Computed values

| compound | symmetry | case | method | remark | result |
|---|---|---|---|---|---|
| monoclinic hafnium oxide | - | Hf-site Ca adjacent to F in an interstitial position, net spin 1 μB at charge -2 and 0 μB at charge -3, in a metastable form at charge -3 | r²SCAN + one-dimensional multiphonon theory with HSE06 coupling | one charge is never the lowest (negative U); the host also self-traps holes; from an extrapolated curve; other routes probably dominate; near or past the s-wave limit, so it only shows fast capture; depends on where the coupling is taken; such values missed their lab check badly, and real capture can be far faster | hole trapping cross-section at 300 K, direct multiphonon mechanism, trap charge -3 before capture 1.7e-13 cm² |
| wurtzite GaN | P63mc | Ge on Ga's site next to a vacancy of Ga, net spin 2 μB at charge 0 and 1 μB at charge -1 | r²SCAN + one-dimensional multiphonon theory with HSE06 coupling | from an extrapolated curve; such values missed their lab check badly, and real capture can be far faster | direct nonradiative multiphonon electron capture cross section at T = 300 K, initial charge state 0 2e-22 cm² |
| anatase TiO2 | I41/amd | Mg on Ti's site, net spin 1 μB at charge +1 and 0 μB at charge 0 | HISS + one-dimensional multiphonon theory with HSE06 coupling | the same atoms are lower as another defect; other routes probably dominate; such values missed their lab check badly, and real capture can be far faster | direct nonradiative multiphonon electron capture cross section at T = 300 K, initial charge state +1 6.5e-22 cm² |
| β-silicon nitride | - | N-site C adjacent to H in an interstitial position, on the N site with 3 Si neighbours at a mean 1.74 Å, net spin 1 μB at charge -1 and 0 μB at charge -2, in a metastable form at charge -1 | r²SCAN + one-dimensional multiphonon theory with HSE06 coupling | one charge is never the lowest (negative U); the pair isn't bound at some charges; one vibration describes it poorly; such values missed their lab check badly, and real capture can be far faster | direct nonradiative multiphonon electron capture cross section at T = 300 K, initial charge state -1 7.8e-19 cm² |